Calculated properties

Crystal	Symmetry	Case	Functional	Remark	Result
V_N near the interfaces of Si3N4 on polar-terminated GaN	-	1.4 Å into the GaN from interface 1 (Ga-face (0001) GaN against Si3N4), site bonded to 4 Ga	r2SCAN	one site in one model; the same calculation in HSE06 missed its lab check	+1/0 CTL relative to the GaN VBM 2.36 eV
gas-phase oxidative addition Rh(acac)(cod) + NH3 → RhH(acac)(NH2)(cod)	-	acac: acetylacetonate, cod: 1,5-cyclooctadiene	PBE0-D3(BJ)//ωB97X-D3(BJ)	the same calculation in ωB97M-V missed its lab check on activation energies	enthalpy of the singlet transition state relative to the separated reactants at 298 K 163.5 kJ mol⁻¹
two-atom system of uncharged Ar and Sn in free space	-	lowest electronic state found, unrestricted calculation	scalar-relativistic r2SCAN	-	⟨S²⟩ value at R = 0.6 Å 2.03; ⟨S²⟩ value at R = 0.7 Å 2.01; ⟨S²⟩ value at R = 0.8 Å 2.01; ⟨S²⟩ value at R = 0.9 Å 2.01; ⟨S²⟩ value at R = 1 Å 2.01; ⟨S²⟩ value at R = 1.1 Å 2.01
HfN	Fm-3m	vacancy-mediated Al diffusion, substituting for Hf, as a complex with a vacant Hf site	optB86b-vdW on r2SCAN geometries	the same calculation in r2SCAN missed its lab check	Ea for diffusion at constant cv 4.09 eV
amorphous Ga2O3 (a-Ga2O3)	-	Ga atom (bonded to 4 O; 3.53 Å from the defect) at an O vacancy (charge +2; the missing O was bonded to 3 Ga; nearest metals Ga at 1.7 Å, Ga at 2.0 Å, Ga at 2.0 Å, Ga at 3.0 Å and Ga at 3.5 Å)	r2SCAN	not checked against measurements; a learned potential made the glass; includes a lasting rearrangement of the glass; without the cell's charged background, about 0.2 eV higher per unit of positive charge; with the core hole its sign may differ	initial-state Ga 1s binding energy relative to the average for gallium in the defect-free film 0.71 eV; initial-state contribution to the Ga 1s binding energy shift, referenced to the same atom with no defect present 0.05 eV
atomic F adsorbed on W(110), with half a layer of O in threefold hollows (2×1)	-	at an adsorbate coverage of 0.88 per square nanometre	RPBE	-	d_min(F_ads-W_surf) 2.11 Å
SiOCN glass (H atomic fraction 11%, model stoichiometry Si40O40N18C10H14)	-	reaction Si-N + HCl → Si-Cl + H-N of one molecule with one Si-N bond, at one 1.75 Å Si–N bond selected for a low-energy product, attacked Si coordinated by 2 O and 2 N, leaving N by 3 Si at 125° and 126° to that bond	rev-vdW-DF2 on r2SCAN+rVV10 geometries	barely checked against measurements; the glass is a bond-switching model; probably about 0.2 eV too low, to judge by coupled cluster on molecules; the highest of 2 saddles	barrier height ΔE‡ relative to the infinitely separated molecule and glass 0.45 eV; barrier to reaction from the molecule's energetically most favourable state beside the bond 0.95 eV
NiAl	Pm-3m	step along [011] on the Al-ended (100) surface, unreconstructed, one layer high, from the vicinal (2 -1 1) surface with terraces 4.0 Å wide, second lowest-energy edge termination in PBEsol at midway chemical potentials, whose least coordinated atom is Ni with 8 neighbours, with 1 fewer Al atom per period than the crystal and its terraces would have	RPBE on rescaled PBEsol geometries	the same calculation in r2SCAN+rVV10 missed its lab check	step-edge formation energy per repeat (Δμ at the centre of the window between the elemental limits) 277 meV; ledge energy per unit length at the centre of the chemical potential window set by the pure elements 67.1 meV/Å; nickel-rich step-edge formation energy per repeat (μ_Ni at its pure-element value) -368 meV; aluminum-rich step-edge formation energy per repeat (μ_Al at its pure-element value) 921 meV
AlB2-type NbB2	P6/mmm	r2SCAN structure	r2SCAN + SOC + Boltzmann transport with a constant mean free path	the same calculation in r2SCAN missed its lab check	apparent carrier concentration from the magnitude of the mean Hall coefficient at 295 K 5.12 ×10²² cm⁻³; Hall mobility per nanometre of carrier mean free path (T = 295 K) 2.01 cm²/(V s)
Al(CH3) adsorbed on Al/Co-terminated CoAl(110)	-	periodic surface cell of 0.91 square nanometres	optB88-vdW//rev-vdW-DF2	not checked against measurements	ΔEf per adsorbate at 1.1 nm^-2 vs. Al(s), CH4(g), H2(g), mean -1.01 eV; ΔEf per adsorbate at 2.2 nm^-2 vs. Al(s), CH4(g), H2(g), mean -1.06 eV; ΔEf per adsorbate at 3.3 nm^-2 vs. Al(s), CH4(g), H2(g), mean -1.07 eV; ΔEf per adsorbate at 4.4 nm^-2 vs. Al(s), CH4(g), H2(g), mean -1.10 eV; ΔEf per adsorbate at 6.6 nm^-2 vs. Al(s), CH4(g), H2(g), mean -1.07 eV; ΔEf per adsorbate at 7.7 nm^-2 vs. Al(s), CH4(g), H2(g), mean -0.97 eV
RP-type layered perovskite Ca2ZrO4	-	(001) film at 0% biaxial strain, space group Pbca, the ideal Ruddlesden-Popper cell's axes a ≤ b, single domain at 0 K and fixed strain	PBEsol	not checked against measurements	large-signal out-of-plane permittivity over ±1 MV/cm 15.4; induced polarization along the film normal at E = 1 MV/cm 1.27 μC/cm2; energy-storage density W at 1 MV/cm normal to the film 0.63 J/cm³
amorphous In-Ga-Zn oxide (In:Ga:Zn = 1:1:2)	-	O atom (neighbours In at 2.07 Å (which has 3 O), In at 2.08 Å (6 O), In at 2.13 Å (6 O); 3.4 Å from the defect) at an O vacancy holding one H (charge 0; as H on metal; the missing O was bonded to 3 In and 1 Zn; nearest metals Zn at 1.9 Å, In at 2.2 Å, In at 2.8 Å, In at 3.4 Å and Zn at 3.8 Å)	r2SCAN	a learned potential made the glass; this form is never the stable one in HSE06	s-projected atomic spin population (PAW sphere) 0.007 electrons; p-orbital spin population in the atom's PAW sphere 0.090 electrons
substitutional I at a site 2.2 Å below the Ir(111) surface	-	-	r2SCAN+rVV10 on rescaled rev-vdW-DF2 geometries	the same calculation in rev-vdW-DF2 missed its lab check on pure metals	substitutional formation energy E_f (μ_I from gaseous HI minus 1/2 H2, μ_Ir from bulk solid Ir) 4.27 eV; segregation energy ΔE_seg referenced to a like site 4.4 Å beneath the surface (negative values favour this site) -0.51 eV
a-SiO2 with an OH site density of 4.1 sites/nm²	-	reaction O-[C4H12NSi]* + MoO2Cl2 → O-MoOCl2(O[C4H12NSi])* at a full inhibitor layer of bis(dimethylamino)dimethylsilane (bound by SiMe2(NMe2)2 + H* → SiC4H12N* + C2H7N; 2.1 per nm²), 1.45 nm² supercell, gas pressure 10 Pa	transition-state theory on optB88-vdW//r2SCAN+rVV10	not checked against measurements; one patch of a glass that a learned potential made; the slab has a lower form; with estimated vibrations	lg(k/s⁻¹) for the reaction starting from the adsorbed state, 400 °C -1.3
CoSi2	Fm-3m	freestanding (100) thin film (t = 3.1 nm), 23 atomic layers, Si-terminated on both sides, T = 300 K, transport along [011], projected onto atomic spheres	r2SCAN	-	relative contribution of atomic layer 1 from the top (silicon) to the ballistic conductance 4.3 %; relative contribution of atomic layer 2 from the top (cobalt) to the ballistic conductance 8.3 %; relative contribution of atomic layer 3 from the top (silicon) to the ballistic conductance 1.6 %; relative contribution of atomic layer 4 from the top (cobalt) to the ballistic conductance 5.8 %; relative contribution of atomic layer 5 from the top (silicon) to the ballistic conductance 1.6 %; relative contribution of atomic layer 6 from the top (cobalt) to the ballistic conductance 6.4 %
SiF2 adsorbed on Si-terminated Mo3Si(110)	-	-	rev-vdW-DF2	this method missed its lab check	energy of adsorption (negative = exothermic) -1.95 eV; reaction energy to form it from the gases HF, SiH4 and H2 -3.04 eV